{"formula": "ε-indium monoselenide", "sg": "P-6m2, No. 187", "case": "substitutional vanadium on the Se site (site 1 of 2), sublattice concentration 1/16", "xc": "TASK", "net spin moment of the cell [μB]": 5, "largest spin moment on one atom [μB]": 3.061}
{"formula": "Ba3HfO9Ti2", "sg": "P-3m1, No. 164", "case": "Ga(Ti) center, sublattice concentration 1/6", "xc": "PBEsol", "remark": "doubtful", "net spin moment of the cell [μB]": 0.988}
{"formula": "Pb4S3Se", "sg": "R-3m, No. 166", "case": "V(S)^{0} center (site 2 of 2), 32-atom host supercell", "xc": "LDA", "net spin moment of the cell [μB]": 0.000, "largest spin moment on one atom [μB]": 0.000}
{"formula": "MgP2", "sg": "Cmce", "case": "Pb substituting for P (3-fold site), 1 in 48", "xc": "r²SCAN+rVV10", "net spin moment of the cell [μB]": 1, "largest spin moment on one atom [μB]": 0.151}
{"formula": "magnesium orthosilicate", "sg": "P-3m1, No. 164", "case": "In(Si) center, with 12.5% indium", "xc": "r²SCAN", "net spin moment of the cell [μB]": 1, "largest spin moment on one atom [μB]": 0.277}
{"formula": "AlGa4P2Sb3", "sg": "Cm, No. 8", "case": "Se(P) center (next to 1 Al and 3 Ga), sublattice concentration 1/6", "xc": "PBEsol", "remark": "doubtful", "net spin moment of the cell [μB]": 0.374, "largest spin moment on one atom [μB]": 0.029}
{"formula": "zirconium oxide", "sg": "Pca21, No. 29", "case": "Ca(Zr) center, sublattice concentration 1/8", "xc": "PBEsol", "net spin moment of the cell [μB]": 2, "largest spin moment on one atom [μB]": 0.368}
{"formula": "rubidium tetrachloroaurate", "sg": "C2/c, No. 15", "case": "Pt(Au) center, sublattice concentration 1/6", "xc": "r²SCAN+rVV10", "net spin moment of the cell [μB]": 1, "largest spin moment on one atom [μB]": 0.510}
{"formula": "Cs2CoS2F", "sg": "P-3m1", "case": "neutral Co-on-S antisite, 24-atom cell", "xc": "vdW-DF2", "net spin moment of the cell [μB]": 4.998, "largest spin moment on one atom [μB]": 1.193}
{"formula": "MnSnS4", "case": "neutral Mn vacancy in a sheet, 36-atom cell", "xc": "PBEsol", "remark": "doubtful: the moment doesn't fit the electron count, so bands are partly filled on this k-mesh", "net spin moment of the cell [μB]": 11.91, "largest spin moment on one atom [μB]": 2.724}
{"formula": "magnesium orthovanadate", "sg": "Cmce, No. 64", "case": "In(Mg) center (site 2 of 2), sublattice concentration 1/6", "xc": "r²SCAN+D3(BJ)", "net spin moment of the cell [μB]": 1, "largest spin moment on one atom [μB]": 0.369}
{"formula": "hexagonal cadmium telluride", "case": "substitutional vanadium on the Cd site, sublattice concentration 1/18", "xc": "r²SCAN+rVV10", "net spin moment of the cell [μB]": 3, "largest spin moment on one atom [μB]": 2.684}